Calculated properties

Crystal	Space group	Theory	Remark	Result
MnNp2O6	Immm	r2SCAN+U	-	largest atom-resolved magnetic moment 4.33 μ_B; volume magnetization μ_0M 0.00 T; lowest energy among non-FM spin configurations, referenced to FM -36 meV per magnetic atom
PbNbS3	Pma2, no. 28	DFT (r2SCAN)	-	crystal density 5.59 g/cm³; decomposition energy (negative if stable) 43 meV atom⁻¹; energy of cohesion 4.59 eV per atom; N(E_F) 0.41 per eV per atom
WCoSi	Cmcm, no. 63	DFT (r2SCAN)	-	bulk modulus 306 GPa
MnCoB4	Pbam, no. 55	DFT (r2SCAN)	-	largest atom-resolved magnetic moment 3.84 μ_B; volume magnetization μ_0M 0.00 T; modulus of the electron spin polarization P(E_F) 0.0 %; lowest energy among non-FM spin configurations, referenced to FM -117.6 meV per magnetic atom
Ca2FeO4	Cmce	DFT (r2SCAN)	the magnetic order is undecided	net magnetization 0.53 Bohr magnetons per atom
Fe(OH)Cl	P-3m1, no. 164	r2SCAN+rVV10	-	net magnetization 0.00 Bohr magnetons per atom
Ba2FeO3	P2_1/c, no. 14	hybrid DFT (HSE06)	-	volume per atom 19.5 Å³ per atom
CoNiPd2Sn4	P2/m, no. 10	DFT (r2SCAN)	-	calculated E_g 0.00 eV